Calculations on dicopper oxide (P2<sub>1</sub>/m) with r2SCAN yield a mean Bader basin volume (Cu) of 13.5 Å³ and a mean Bader basin volume (O) of 10.5 Å³. Calculations on RbLi2Br2Cl (Cmcm) with r2SCAN+rVV10 yield an electron density of states mass of 0.40 m_e, an effective density of conduction states at 300 K of 6.3e+18 per cm³, a distance to the next conduction band of 0.77 eV, a hole mass of 2.7 m_e, a hole density of states mass of 7.3 m_e and an effective density of valence states at 300 K of 4.9e+20 per cm³. Calculations on HfAgB (P-3m1) with r2SCAN yield a formation energy of -0.49 eV per atom. With r2SCAN, we obtain for BaCu<sub>4</sub>O<sub>4</sub> (P4/nbm) a nearest neighbours (Cu–O) of 1.79 Å and a nearest neighbours (Ba–O) of 2.77 Å. With r2SCAN+U, we obtain for Ba<sub>2</sub>LaWO<sub>6</sub> (P2<sub>1</sub>/c) a sizes of spin moments (with spin-orbit coupling, W) of 0.41 μB and a net spin moment (with spin-orbit coupling) of 0.96 μB per formula unit. With r2SCAN+rVV10, we obtain for C<sub>7</sub>H<sub>7</sub>CuINO<sub>2</sub> (P2<sub>1</sub>/c) a volume of 11.2 Å³ per atom. Calculations on MgZn<sub>6</sub>Ga<sub>2</sub> (Immm) with r2SCAN (remark: elastically unstable) yield an elastic constant (C11) of 51.4 GPa, an elastic constant (C12) of 61.3 GPa, an elastic constant (C13) of 61.2 GPa, an elastic constant (C22) of 94.5 GPa, an elastic constant (C23) of 57.8 GPa and an elastic constant (C33) of 125 GPa. With r2SCAN+U+rVV10, we obtain for C<sub>10</sub>H<sub>14</sub>MnO<sub>12</sub> (C2/c) an electron mass (along [101]) of 2.9 m_e.